Calculated properties

| formula | symmetry | case | functional | result | lab value |
|---|---|---|---|---|---|
| Cu2O5Si | #13 | - | r²SCAN | density 4.58 g/cm^3; signed distance to the hull of all other phases (positive above) 178 meV atom⁻¹; cohesive energy per atom 4.68 eV per atom | - |
| Ti7Ni4SiB12 | Pmmm | - | r²SCAN | density 5.42 g/cm^3; signed distance to the hull of all other phases (positive above) 69 meV atom⁻¹; cohesive energy per atom 6.34 eV per atom; density of states at the Fermi energy 0.28 per eV per atom | - |
| CO4Zr | #14 | - | r2SCAN+rVV10 | density 3.79 g/cm^3; cohesive energy per atom 6.70 eV per atom | - |
| B4CdTi3 | #187 | - | r²SCAN | density 5.54 g/cm^3; signed distance to the hull of all other phases (positive above) 32 meV atom⁻¹; cohesive energy per atom 5.82 eV per atom; density of states at the Fermi energy 0.26 per eV per atom | - |
| LiReO4 | F-43m | - | r²SCAN | density 2.84 g/cm^3; signed distance to the hull of all other phases (positive above) 21 meV atom⁻¹; cohesive energy per atom 5.39 eV per atom | LiReO4 (phase not stated): density = 4.61 g/cm³ |
| Ca2SiSnTe6 | #55 | - | r²SCAN | density 4.70 g/cm^3; signed distance to the hull of all other phases (positive above) 65 meV atom⁻¹; cohesive energy per atom 3.37 eV per atom | - |
| Ag3PtSbTe4 | #194 | - | r2SCAN+rVV10 | density 8.13 g/cm^3; signed distance to the hull of all other phases (positive above) 176 meV atom⁻¹; cohesive energy per atom 3.20 eV per atom; density of states at the Fermi energy 0.48 per eV per atom | - |
| Al2LaNdO6 | #121 | - | r²SCAN | density 6.69 g/cm^3; signed distance to the hull of all other phases (positive above) 4 meV atom⁻¹ | - |
| CTi3 | #60 | - | r²SCAN | density 4.48 g/cm^3; cohesive energy per atom 5.89 eV per atom; density of states at the Fermi energy 0.768 per eV per atom | - |
| CdFe3Ir | #2 | - | r²SCAN | density 10.75 g/cm^3; signed distance to the hull of all other phases (positive above) 105 meV atom⁻¹; cohesive energy per atom 4.47 eV per atom; density of states at the Fermi energy 0.45 per eV per atom | - |
| OSeV | #14 | - | r2SCAN+rVV10 | density 4.98 g/cm^3; signed distance to the hull of all other phases (positive above) 80 meV atom⁻¹; cohesive energy per atom 5.21 eV per atom | - |
| RhSiYZn | #62 | no spin | r²SCAN | density 6.87 g/cm^3; cohesive energy per atom 4.74 eV per atom; density of states at the Fermi energy 0.432 per eV per atom | - |
| orthorhombic MoO3 | - | - | r2SCAN+rVV10 | density 4.83 g/cm^3; signed distance to the hull of all other phases (positive above) 24 meV atom⁻¹; cohesive energy per atom 5.71 eV per atom | density = 4.69 g/cm³ (orthorhombic), cohesive energy = 5.5367 eV per atom (rhombic, 0 K) |
| Mg2HgO3 | Pmmn | - | r2SCAN+rVV10 | density 6.62 g/cm^3; signed distance to the hull of all other phases (positive above) 126 meV atom⁻¹; cohesive energy per atom 4.19 eV per atom | - |
| MgNNa21O37Zr12 | #6 | - | HSE | density 4.03 g/cm^3; signed distance to the hull of all other phases (positive above) 55 meV atom⁻¹ | - |
| F9K7Mg3Nb2O12Os2 | #129 | - | r2SCAN+rVV10 | density 4.92 g/cm^3; signed distance to the hull of all other phases (positive above) 12 meV atom⁻¹; cohesive energy per atom 5.21 eV per atom; density of states at the Fermi energy 0.05 per eV per atom | - |